Calculated properties

| crystal | system | method | remark | result |
|---|---|---|---|---|
| O interstitial in amorphous InGaZnO4 (cooling rate 3 K/ps) | at a site where it rests at charge 0 as a peroxide ion, with O bonded to Ga at 1.89 Å, In at 2.19 Å, and O bonded to Zn at 1.96 Å, In at 2.25 Å, Ga at 2.33 Å, Fermi level at the conduction band minimum, against ½O2 | HISS | a learned potential made the glass; not checked against measurements, and a related check on crystals missed; a single hole may be bound too weakly; one site in one model | formation energy at charge -1 -0.35 eV |
| α-cristobalite SiO2(101) with 2.4 OSiMe3 and 2.4 OH per nm² | reaction O-H* + HfCl4 → O-HfCl3* + HCl (first ligand exchange), 1.63 nm² surface cell | transition-state theory on HSE06-D3(BJ)//r²SCAN+rVV10 | r2SCAN+rVV10 missed its lab check on barriers; the products lie above the transition state | log₁₀ of the rate of crossing the barrier from the gas, per free site, in s⁻¹, at p = 1 Torr and T = 300 °C 3.8; log₁₀ of the rate of crossing the barrier from the gas, per free site, in s⁻¹, at p = 1 Torr and T = 400 °C 3.3; log10 of the rate constant in s⁻¹ from the adsorbed state at 100 °C 4.8; log10 of the rate constant in s⁻¹ from the adsorbed state at 200 °C 6.4; log10 of the rate constant in s⁻¹ from the adsorbed state at 300 °C 7.5; log10 of the rate constant in s⁻¹ from the adsorbed state at 400 °C 8.3 |